Computed values

Task: estimate the r²SCAN+rVV10 with HSE06 band edges result for Ni on Mg's site in Mg3CdTe4 (space group P-43m) (an ordered alloy) (remark: this method missed its lab check).
Answer: highest stable charge 1 e and lowest stable charge -1 e

Q: What does HSE06 hybrid DFT give for the Cd_Sr defect in tausonite (SrTiO3) (remark: the carriers may be the host's own; a charge may not be stable)?
A: The highest stable charge is 2 e.

Q: What does DD-RSH-CAM give for As on Al's site in Ga3AlP4 (space group P-43m) (an ordered alloy)?
A: The highest stable charge is 2 e.

Q: What does HSE06 hybrid DFT give for the Mn_Ga defect in zinc-blende GaP (space group F-43m) (remark: this method missed its lab check)?
A: The highest stable charge is 0.00 e and the lowest stable charge is -1 e.